{"formula": "Bi16Se11Cl", "sg": "R3m", "xc": "HSE06+D3(BJ)", "computed HOMO-LUMO gap [eV]": 0.000}
{"formula": "LiAc2FeO6", "sg": "Fm-3m", "case": "neutral Li-on-Fe antisite, 40-atom cell", "xc": "HISS", "remark": "not the ground state", "computed HOMO-LUMO gap [eV]": 0.000, "total spin magnetic moment of the cell [μ_B]": 13, "highest spin moment of any atom [μ_B]": 2.826}
{"formula": "Sr4Te3", "sg": "R-3m", "case": "neutral Sr vacancy (6-fold site), 28-atom cell", "xc": "LDA", "remark": "doubtful: the moment doesn't fit the electron count, so bands are partly filled on this k-mesh", "computed HOMO-LUMO gap [eV]": 0.000}
{"formula": "V2OF4", "sg": "P-1", "case": "neutral native O interstitial, calculated in a cell of 28 atoms", "xc": "LDA", "computed HOMO-LUMO gap [eV]": 0.000}
{"formula": "Pb3SnSe2Te2", "sg": "P4mm", "case": "neutral Te vacancy (next to 6 Pb), 32-atom cell", "xc": "HSE12", "computed HOMO-LUMO gap [eV]": 0.000}
{"formula": "InGa2As2Sb", "sg": "I-4m2", "case": "substitutional Si on the Ga site, substituted fraction x = 1/10", "xc": "r2SCAN+D3(BJ)", "computed HOMO-LUMO gap [eV]": 0.000}
{"formula": "Tl2PdCl3Br", "sg": "Amm2", "case": "substitutional Se on the Br site, substituted fraction x = 1/4", "xc": "HSE06", "computed HOMO-LUMO gap [eV]": 0.942, "total spin magnetic moment of the cell [μ_B]": 1, "highest spin moment of any atom [μ_B]": 0.457}
{"formula": "In3Ga4P3As4", "sg": "R3m", "case": "neutral In on the Ga site (site 4 of 4), calculated in a cell of 42 atoms", "xc": "PBEsol", "remark": "doubtful: it relaxed to a cell whose proportions differ from the given one's by over 8%", "computed HOMO-LUMO gap [eV]": 0.000}
{"formula": "Sn4GeTe5", "sg": "C2/m", "case": "neutral interstitial Li atom, calculated in a cell of 30 atoms", "xc": "mBEEF", "computed HOMO-LUMO gap [eV]": 0.000}
{"formula": "divanadium pentoxide", "sg": "P-1", "case": "substitutional Ca on the vanadium site (5-fold site), substituted fraction x = 1/8", "xc": "r2SCAN+rVV10", "computed HOMO-LUMO gap [eV]": 0.000}
{"formula": "GeSi2", "sg": "Pmna", "case": "substitutional Al on the Si site (next to 4 Si), substituted fraction x = 1/16", "xc": "HSE06", "remark": "doubtful", "computed HOMO-LUMO gap [eV]": 0.000}
{"formula": "SrRuAlO6", "sg": "P312", "xc": "r2SCAN+D3(BJ)", "computed HOMO-LUMO gap [eV]": 0.000}
{"formula": "LaTlI", "case": "substitutional Sr on the La site in a sheet, substituted fraction x = 1/8", "xc": "HSE06", "computed HOMO-LUMO gap [eV]": 0.000}
{"formula": "Hg2SeTe", "sg": "P-4m2", "xc": "PBEsol+D3(BJ)", "computed HOMO-LUMO gap [eV]": 0.000}
{"formula": "SnPtSe4", "sg": "P-3m1", "case": "substitutional Al on the Pt site, doped with 12.5% aluminum", "xc": "HSE06+D3(BJ)", "computed HOMO-LUMO gap [eV]": 0.000}
{"formula": "Hf2SnSe5Te", "sg": "Cm", "case": "neutral Se vacancy defect (site 4 of 5), calculated in a cell of 27 atoms", "xc": "LDA", "computed HOMO-LUMO gap [eV]": 0.000}